Calculated properties

Formula & Space group & Theory & Average partial charge on yttrium by Bader partitioning [e] & Average partial charge on copper by Bader partitioning [e] & Average partial charge on aluminum by Bader partitioning [e] \\
\hline
Y3Cu8Al3 & Immm & r²SCAN & 1.70 & -0.95 & 0.84 \\